Computed values

1. GaN, (Vac_Ga + F_i) complex, charge -1, spin 1/2, about C1 symmetry, nucleus: Ga with 4 N at 1.93 to 1.95 Å, 1.93 Å from the atom with the most spin: r²SCAN on HSE06 geometries (remark: the sign means little, as η is near 1) nuclear quadrupole coupling constant (NQCC) of gallium-69 9.69 MHz